DFT results

Formula  Symmetry  Case  Functional  Remark  Result  experiment
rhombohedral AlAg  R-3m, No. 166  (11-20) slab, 5.9 Å film  DFT (PBE)  -  DOS within ~0.2 eV of EF 0.316 states/eV per atom  -
GaP  R-3m  (0001) surface, 12.6 Å film  PET-OMat-S (machine-learned potential)  -  surface energy 1.1 J m⁻²  GaP (zinc-blende, F-43m): surface energy 1.9 J/m² ((110) face)
trigonal NbYBe2Si2  P-3m1, No. 164  neutral antisite beryllium on the silicon sublattice, under +2% of biaxial strain in the (0001) plane (on the ordered crystal's own axes), 24-atom cell  DFT (PBEsol)  -  average outward relaxation of the first-neighbor shell around the defect -0.055 Å; largest displacement of a host atom 0.067 Å  -
monoclinic AlTa3Si2C5  Cm, No. 8  -  DFT (PBE)  doubtful: it includes the strain energy of another functional's geometry  E_f 0.1 eV atom⁻¹  -
hexagonal SrRbCO3F  P-6m2, No. 187  (11-20) slab, 13.2 Å film  HSE06 hybrid DFT  -  ionization potential (IP) 6.6 eV  -
orthorhombic AuCoSi2  Pmc21, No. 26  (010) slab, 18.1 Å film  PET-OMat-S (machine-learned potential)  -  surface energy 1.2 J m⁻²  -
L12 Au3Pt  Pm-3m, No. 221  (111) slab, 9.3 Å film  r2SCAN meta-GGA  doubtful: it includes the strain energy of another functional's geometry  surface energy 1.0 J m⁻²  -
orthorhombic ordered InSe0.5S0.5  Pmn21, No. 31  (100) slab, 6.1 Å film  DFT (PBE)  -  ionization potential (IP) 5.3 eV  -
monoclinic ordered PtS0.25Se1.75  Pm, No. 6  two-dimensional crystal, 1 layer  r2SCAN meta-GGA  doubtful  ionization potential (IP) 6.0 eV  -
dhcp Al  P63/mmc, No. 194  (10-10) slab, 12.4 Å film  DFT (PBE)  -  average distance from each atom to its closest neighbor 2.821 Å; slab thickness d between the centres of the outermost atoms 11.29 Å; minimum interatomic distance 2.790 Å  -
monoclinic ordered Ta0.5Nb0.5C  C2/m, No. 12  -  DFT (PBEsol)  -  cell volume per atom 11 Å^3/atom  -
trigonal Ga2BaH2  P-3m1, No. 164  fluorine dopant on a hydrogen site, 1 in 12  DFT-LDA  doubtful: it includes the strain energy of another functional's geometry  substitution energy E_sub -4.1 eV  -
tetragonal Sr4Sb4Bi3P  I4mm, No. 107  -  MACE-MPA-0 (machine-learned potential)  -  E_f -0.5 eV atom⁻¹  -
orthorhombic Ti2WHfO8  Pmm2, No. 25  bismuth dopant on a titanium site (site 1 of 2), 1 in 4  WC  doubtful: it includes the strain energy of another functional's geometry  substitution energy E_sub 5.7 eV  -
WC-type TaN  -  -  revPBE  doubtful: it includes the strain energy of another functional's geometry  E_f -1.0 eV atom⁻¹  TaN (hexagonal): formation enthalpy -251 kJ/mol, or -1.3 eV/atom (298 K)
monoclinic IrTe2  C2/m, No. 12  (100) slab, 10.1 Å film  optB88-vdW  -  DOS within ~0.2 eV of EF 0.567 states/eV per atom  -